## Nb4VCr2N7 (#12)
r2SCAN results
remark: doubtful: it includes the strain energy of another functional's geometry
enthalpy of formation: -1.01 eV/atom

## K4PtNiH4 (#123), -1% uniaxial strain along [110]
PBEsol results
remark: without LO-TO splitting
highest-frequency Γ mode without LO–TO splitting: 1987 cm-1

## NaYC2O6 (#5), -0.8% uniaxial strain along [100]
PBE results
volume: 12.4 A^3/atom

## ordered Cs0.5Rb0.5Cl0.5I0.5 (#99), -3.6% biaxial strain in the (001) plane, other dimensions held
optB88-vdW results
remark: doubtful
directional harmonic mean hole mass ⟨1/mh*⟩⁻¹: 1.093 m0

## HfZrTaSe6, free-standing 2D crystal
SCAN results
remark: doubtful
electronic density of states near the Fermi level (within about 0.2 eV): 0.417 states/eV per atom

## ordered Sc0.5Ga0.5N (#156), -2% biaxial strain in the (11-20) plane
BLYP results
volume: 13.4 A^3/atom

## ordered Ge0.25Si0.75 (#115), -3% biaxial strain in the (001) plane
PBEsol results
lowest q = 0 optical phonon frequency ν_opt (minus sign if imaginary): 106.8 cm-1

## Nb2WVO8 (#47)
PBE results
remark: doubtful: it includes the strain energy of another functional's geometry
enthalpy of formation: -2.29 eV/atom